compound, symmetry, functional, remark, mixing energy relative to Hf4FeZn and Hf4CoZn in the P4/mmm structure [meV/atom]
Hf8FeCoZn2, "I4/mmm, tetragonal", LDA, doubtful: it includes the strain energy of another functional's geometry, 4.160